First-principles data

Fe4Ga4SiGe (C2/m) / HSE06 (remark: not the ground state; doubtful: the reference from which the result counts may be unsound) / energy of mixing ΔE_mix (reference states: Fe2Ga2Ge and Fe2Ga2Si, both in space group P-3m1) -208.0 meV per atom
YCrF6 (R-3) / r2SCAN+rVV10 / net spin moment 0.4 μ_B/atom
AlTiC2 (No. 123) / HISS+SOC / lowest ω_opt(Γ) (< 0 if imaginary) 245.6 1/cm
MgSr2H6 (No. 164) / PBEsol / computed minimum direct energy gap 2.945 eV
HfPt3S8 (P-3m1), -3% biaxial strain in the (0001) plane / MACE-MPA-0+D3(BJ) (machine-learned potential) (remark: without LO-TO splitting) / top zone-centre optical mode 348 1/cm
CuZnSi (No. 216) / SCAN+rVV10 / enthalpy of formation 0.1 eV atom⁻¹
In2CaTe4 (No. 82) / HSE06 / computed minimum direct energy gap 2.080 eV
Zr3HfC2N2 (No. 47) / PBEsol / θD^el 669.6 K
AuAgSr2PSb (No. 8) / rev-vdW-DF2 / computed band-gap energy 0.0 eV
CoMnLa2Si6 (No. 38) / r2SCAN+rVV10 / enthalpy of formation -0.5 eV atom⁻¹
GaIrRuV (No. 216), at 3 GPa / PBEsol / density of states N(E) averaged over approximately EF ± 0.2 eV 0.983 states/eV per atom / ⟨vF⟩ 1.646 10⁵ m/s / electron spin polarization in an energy window around EF 75.54 % / largest on-site spin moment 0.905 μB
Ga5Sb3Te3 (No. 25) / r²SCAN / enthalpy of formation -0.3 eV atom⁻¹
Al4TaSc (No. 216) / HISS / computed band-gap energy 0.0 eV
GaB2P3 (P3m1) / HISS / V/N 14 A^3/atom
AgHS (No. 39), biaxially strained by -0.75% in the (100) plane / PET-OMat-S+D3(BJ) (machine-learned potential) / lowest ω_opt(Γ) (< 0 if imaginary) 40.80 1/cm
FeTa2 (No. 164), at 2.5 GPa / HSEsol / lowest ω_opt(Γ) (< 0 if imaginary) 144.4 1/cm